DFT results

## SnPt$_{3}$SSe$_{7}$ in P3m1, neutral Pt-site vacancy (site 1 of 3), 36 atoms/cell
rVV10 results
N(E) within ~0.4 eV of E$_{F}$: 0.304 states/eV per atom

## barium metatantalate in P4/mmm, neutral O-site vacancy (4-fold site), 36 atoms/cell
MS-PBEl results
remark: doubtful: the moment doesn't fit the electron count, so bands are partly filled on this k-mesh
total spin magnetic moment of the cell: 1.481 μ_B
highest spin moment of any atom: 0.244 μ_B

## Nb$_{3}$Ru$_{7}$Ir$_{2}$ in P$\bar{4}$m2, neutral Ir-site vacancy, 48 atoms/cell
hybrid DFT (HSE06) results
remark: doubtful: the average over energy may be far from the value at the Fermi level itself, and can even change the other way
N(E) within ~0.4 eV of E$_{F}$: 0.785 states/eV per atom

## Ta$_{2}$WMo$_{6}$ in C2/m, (110) face, film 8.4 angstroms in thickness
r2SCAN+SOC results
N(E) within ~0.2 eV of E$_{F}$: 0.776 states/eV per atom